We ran DFT (PBEsol) on CaZr2N3 (calcium zirconium nitride) (P-3m1) (wavelength: 633, thickness: 10) and found that its a* is -9, its yellowness (b*) is -12, its CIE 1976 a,b chroma is 15, its solar absorption efficiency of a flat surface is 55 %, its daylight transmittance at a film thickness of 10 nm is 72 % and its spectral width of the hyperbolic region is 0.15 eV.